DFT results

With HSE06, we obtain for an interstitial potassium atom (K(i)) in InAl3P4 [P-43m, No. 215] (an ordered alloy, with the pure elements as reservoirs) (remark: a lower state may be missing; not checked against measurements) a formation energy with Fermi level in mid gap of 3.16 eV, a most stable charge with Fermi level in mid gap of 1 e and a formation energy with Fermi level at valence band top (charge +1) of 1.96 eV.
Calculations on substitutional zirconium on the gallium site adjacent to a gallium-site vacancy (ZrGa–VGa) in beta-gallium sesquioxide (on the Ga site with 4 O neighbours at a mean 1.84 Å and the Ga site with 4 O neighbours at a mean 1.84 Å, net spin 2 μB at charge +2 and 1 μB at charge +1) with HSE06 (remark: the same atoms are lower as another defect; one charge is never the lowest (negative U); the pair isn't bound at some charges; the carrier changes its orbital on the way; one vibration describes it poorly; such barriers missed their lab check, and real ones can be far lower) yield a Marcus capture barrier (electron capture at charge +2) of 0.12 eV.
With LC-ωPBE, we obtain for a Si dangling bond (backed by three O) near the interface of SiO2 on Si(001) under 1.5% biaxial compression (3.6 Å into the amorphous SiO2 from interface 2, total charge 0, reaction: Si• + H2 → Si-H + H) (remark: one path at one site in one model; an end point may not be fully relaxed; the same calculation in HSE06 missed its lab check) an energy of the initial state relative to the neutral dangling bond alone and H2 in the gas of 0.04 eV, an energy of the transition state relative to the neutral dangling bond alone and H2 in the gas of 0.56 eV, an energy of the final state relative to the neutral dangling bond alone and H2 in the gas of 0.29 eV and a reaction energy from separated reactants to separated products of 0.26 eV.
Calculations on an In atom (bonded to 6 O; 2.24 Å from the defect) at an O vacancy (charge +2; the missing O was bonded to 4 In; nearest metals In at 2.1 Å, In at 2.2 Å, In at 2.2 Å, In at 2.2 Å and Ga at 3.4 Å) in indium gallium oxide (amorphous, 1 In per 1 Ga) with LAK on r²SCAN geometries (remark: such values missed their lab check, which had only other elements; a learned potential made the glass) yield a quadrupole coupling C_Q of ¹¹⁵In of -154 MHz.